First-principles data

r²SCAN gives Sr2PdAuAl4 (space group Amm2, orthorhombic) a states at the Fermi level per eV per atom of its element (Sr 4d) of 0.50, a states at the Fermi level per eV per atom of its element (Pd 4d) of 0.14, a states at the Fermi level per eV per atom of its element (Au 5d) of 0.073 and a states at the Fermi level per eV per atom of its element (Al 3p) of 0.41.

r2SCAN+U gives Ba4NiOs2O12 (space group R-3m, rhombohedral) a resistivity times mean free path along worst axis of 157 ×10⁻¹⁶ Ω m² and a spin polarisation of current of 100 %.

r²SCAN gives AgSnF6 (space group P-1) an energy above hull of 0.0 meV/atom, a cohesive energy of 3.60 eV/atom, a density of 4.86 g/cm³ and a formation energy with spin-orbit coupling of -2.168 eV/atom.

r2SCAN+U gives BaCaCo2F8 (space group P-1, triclinic) a bulk over shear modulus of 2.32, a longitudinal sound speed of 4.73 km/s, a transverse sound speed of 2.48 km/s, a mean sound speed of 2.77 km/s, a Debye temperature of 336 K and a minimum lattice thermal conductivity of 0.90 W/(m K).

r²SCAN predicts that TaP2O7 (space group Pa-3, cubic) has an electron density of states mass of 2.3 m_e, an effective density of conduction states at 300 K of 8.9e+19 per cm³, a distance to the next conduction band of its spin of 0.00 eV, a distance to the conduction bottom of the other spin of 0.36 eV, a hole mass of 6.5 m_e and a hole density of states mass of 12 m_e.

r²SCAN gives HgMnIO6 (space group C2, monoclinic) a plasma frequency of 0.87 eV, a rms Fermi velocity of 1.91 ×10⁵ m/s, a resistivity times mean free path of 219 ×10⁻¹⁶ Ω m², a lowest plasma frequency of 0.82 eV, a highest plasma frequency of 0.92 eV and a resistivity times mean free path along best axis of 153 ×10⁻¹⁶ Ω m².

r2SCAN+rVV10 gives C17H15BrO (space group C2, monoclinic) a distance to the next valence band of 0.01 eV.

r2SCAN+U gives BaCoPaO5 (space group C2/c) a mean spins with what they induce (Co) of 4 μB.